DD-r²SCANH predicts that wurtzite ZnSe in P63mc has a computed band gap E_g of 2.8 eV. In the lab, ZnSe (P63mc) shows a band gap of 2.8 eV (wurtzite).